Simulation summary

At the PBEsol level, the (001) surface of TaW3Mo8 (Immm) (9.4 Å film) shows a work function Φ of 4.05 eV.

According to r2SCAN, TaMoC₂ (P4/mmm) (remark: doubtful) has a TaC–MoC mixing energy (Fm3̄m endmembers as reference) of -1.662 meV/atom.

At the MGGAC level, a neutral S monovacancy (site 1 of 2) in Pt₃S₂Se₂Te₂ (P3m1) (36-atom cell) shows a mean density of states in a window of roughly ±0.4 eV centred on EF of 0.283 states/eV per atom.

At the HSE06 level, Sc2Ga3AlN6 (C2/m) shows an a of 10.02 Å, a unit-cell parameter b of 3.046 Å, a cell parameter along the c axis of 8.523 Å, a mass density of 5.775 g/cm³, an average nearest-neighbor distance of 2.085 Å and a conventional unit cell angle β of 114.9 deg.

At the HSE06 level, FeSi-type OsSi (remark: doubtful: two programs disagree under PBEsol) shows an extinction coefficient κ (λ = 589 nm) of 0.637 and a RI at 193 nm of 2.885.

According to BEEF-vdW, a neutral Pd vacancy (site 2 of 2) in TiPd6Ni (P4/mmm) (32-atom cell) (remark: doubtful: the cells may be in different spin or electronic states, so their differences needn't come from the stated change) has a total spin magnetic moment of the cell of 2.535 Bohr magnetons.

According to EAM (force field), PtAu₈Ag₆ (R3̄) (remark: without LO-TO splitting) has an ω_max(Γ) of 175 cm^-1.

At the BLYP level, neutral Mg on the Zn site (site 5 of 6) in MgZn₆O₇ (R3m) (42-atom cell, from the pure elements) (remark: doubtful: it includes the strain energy of another functional's geometry) shows a formation enthalpy of -2.81 eV.

According to rVV10, NbV2S6 (P-31m) (remark: doubtful: the cell and its end members may not have kept one structure) has a VS₂–NbS₂ mixing energy (P3̄m1 endmembers as reference) of 6.386 meV/atom.

According to TM, a neutral Zn monovacancy in MgCdZn₂O₄ (Pmm2) (32-atom cell, from the pure elements) (remark: doubtful: it includes the strain energy of another functional's geometry) has a formation enthalpy of 5.78 eV.

At the r2SCAN level, MnFe₃Co₃ (Fmm2) shows a mean density of states in a window of roughly ±0.4 eV centred on EF of 0.570 states/eV per atom, a spin polarisation near the Fermi level of -43.45 % and a largest local spin magnetic moment μ_spin of 3.329 Bohr magnetons.

According to PBEsol, the (100) face of Cs₂OsO₂Cl₄ (I4/mmm) (7.2 Å film) has an E_vac − E_VBM of 5.80 eV.

At the r2SCAN+SOC level, a neutral Ge interstitial in La4Ge3 (I-43d) (28-atom cell) shows a mean density of states in a window of roughly ±0.4 eV centred on EF of 0.427 states/eV per atom.

According to HSE03, Cd₃STe₂ (P3m1) has a theoretical widest DOS gap near the Fermi level EF of 0.782 eV and a theoretical gap between the highest occupied and lowest unoccupied levels of 0.782 eV.

At the GW (G0W0 from r2SCAN) level, Mn substituting for Zn (4-fold site) in Zn2TiO4 (P4322) (1 in 8) shows a theoretical widest DOS gap near the Fermi level EF of 3.702 eV and a theoretical gap between the highest occupied and lowest unoccupied levels of 3.702 eV. Experiment gives undoped Zn2TiO4 (cubic inverse spinel, Fd-3m) an optical gap of 3.44 eV (direct Tauc plot, phase assigned within multiphase powder, diffuse reflectance Tauc plot).

At the HISS+SOC level, BaCaHgBi2 (Cmc21) shows a theoretical band-gap energy of 0.00 eV.